defect chalcopyrite HgGa2Se4 (I-4), Ti substituting for Ga (site 1 of 2), 10% Ti
functional: LDA
total magnetization of the cell: 0.926 μ_B
highest spin moment of any atom: 0.647 μ_B

GaAlO3 (Cm), Ti substituting for Al (6-fold site), 1 in 6
functional: PBE+U
total magnetization of the cell: 1 μ_B
highest spin moment of any atom: 0.886 μ_B

ordered In0.25Sc0.75N (Pmm2, #25), mercury-on-scandium substitution (site 3 of 3), 1-in-12 substitution, +2% biaxial epitaxial strain on (001), i.e. {10-10} referred to the hexagonal parent cell
functional: PBEsol
remark: doubtful: the moment doesn't fit the electron count, so bands are partly filled on this k-mesh
total magnetization of the cell: 0.689 μ_B
highest spin moment of any atom: 0.126 μ_B

LiAlO2 (P41212), neutral Li vacancy, 32-atom cell
functional: PBEsol
total magnetization of the cell: 1 μ_B
highest spin moment of any atom: 0.142 μ_B

Al3AsSb2 (P3m1), neutral Sb vacancy (site 4 of 4), 36-atom cell
functional: PBEsol
remark: doubtful
total magnetization of the cell: 0.499 μ_B
highest spin moment of any atom: 0.028 μ_B

Ca2PbO4 (Pbam), neutral Pb vacancy, 28-atom cell
functional: SCAN
total magnetization of the cell: 4 μ_B
highest spin moment of any atom: 0.696 μ_B

hexagonal FeGe (P6/mmm), neutral Ge interstitial, 36-atom cell
functional: PBE
remark: doubtful
total magnetization of the cell: 23.58 μ_B

GeO2 (I41/amd), neutral Ge monovacancy (V_Ge), supercell of 30 atoms
functional: PBE+D3(BJ)
total magnetization of the cell: 3.999 μ_B
highest spin moment of any atom: 0.546 μ_B

InAl3AsSb3 (R3m), Hg-on-In substitution (Hg_In), 1 in every 4 substituted
functional: r²SCAN+rVV10
remark: doubtful: the moment doesn't fit the electron count, so bands are partly filled on this k-mesh
total magnetization of the cell: 0.556 μ_B
highest spin moment of any atom: 0.071 μ_B

ScCdAlO4 (R3m), neutral Cd monovacancy (V_Cd), supercell of 28 atoms
functional: r2SCAN
total magnetization of the cell: 2 μ_B
highest spin moment of any atom: 0.429 μ_B

Mg2Zn3O5 (Cm), Ag-on-Zn substitution (Ag_Zn) (site 3 of 3), 1 in every 9 substituted
functional: PBEsol
total magnetization of the cell: 0.997 μ_B
highest spin moment of any atom: 0.289 μ_B

Li6VBr8 (I4/mmm), Se-on-Br substitution (Se_Br) (6-fold site), 1 in every 16 substituted
functional: SCAN
total magnetization of the cell: 5 μ_B
highest spin moment of any atom: 2.333 μ_B

Si2GeSn (P3m1), Ga-on-Si substitution (Ga_Si) (next to 1 Si and 3 Sn), 1 in every 18 substituted
functional: PBE
remark: doubtful
total magnetization of the cell: 0.496 μ_B
highest spin moment of any atom: 0.041 μ_B

SrAu2O4 (I41/a), neutral Sr monovacancy (V_Sr), supercell of 28 atoms
functional: optB88-vdW
total magnetization of the cell: 2 μ_B
highest spin moment of any atom: 0.127 μ_B

Y2Sc3N5 (C2/m), neutral Sc monovacancy (V_Sc) (site 1 of 2), supercell of 30 atoms
functional: LDA
total magnetization of the cell: 1.019 μ_B
highest spin moment of any atom: 0.136 μ_B

WMo3S8 (Pmm2), Sb-on-S substitution (Sb_S) (site 1 of 4), 1 in every 16 substituted
functional: rev-vdW-DF2
remark: doubtful: the moment doesn't fit the electron count, so bands are partly filled on this k-mesh
total magnetization of the cell: 0.866 μ_B
highest spin moment of any atom: 0.112 μ_B

alpha-cristobalite SiO2 (P41212), neutral Si vacancy, 24-atom cell
functional: r2SCAN
total magnetization of the cell: 4 μ_B

Ba2YInTe5 (P21), Sb-on-Te substitution (Sb_Te) (next to 2 Y), 1 in every 20 substituted
functional: rev-vdW-DF2
total magnetization of the cell: 1.001 μ_B
highest spin moment of any atom: 0.224 μ_B

PbSn3O4, Sb-on-Pb substitution (Sb_Pb) in a sheet, 1 in every 4 substituted
functional: PBEsol
remark: doubtful
total magnetization of the cell: 0.495 μ_B
highest spin moment of any atom: 0.020 μ_B

Hf2GeSiO8 (I-4), Ta-on-Hf substitution (Ta_Hf) (site 2 of 2), 1 in every 4 substituted
functional: LDA
total magnetization of the cell: 1 μ_B
highest spin moment of any atom: 0.661 μ_B

ScGaN2 (Pmmn), neutral Ga vacancy, 32-atom cell
functional: PBE
remark: doubtful
total magnetization of the cell: 0.278 μ_B
highest spin moment of any atom: 0.031 μ_B

Hf2PtNiGe2 (P-4m2), neutral antisite Pt on the Hf sublattice (Pt_Hf), supercell of 24 atoms
functional: PBE
total magnetization of the cell: 0.001 μ_B
highest spin moment of any atom: 0.000 μ_B

MgZnSe2 (R-3m), neutral Zn monovacancy (V_Zn), supercell of 28 atoms
functional: PBE
total magnetization of the cell: 0.008 μ_B
highest spin moment of any atom: 0.000 μ_B

GeSi3O8 (C2/m), N-on-O substitution (N_O) (site 2 of 3), 12.5% N substitution
functional: PBE
total magnetization of the cell: 1 μ_B
highest spin moment of any atom: 0.582 μ_B